beta-quartz silica was studied in BKS (force field), where its energy relative to the P1 phase equals -209.0 meV atom⁻¹.